{"formula": "CoPd7Pt", "sg": "Imm2", "xc": "PET-OMat-S (machine-learned potential)", "volume [Å³ per atom]": 14.9}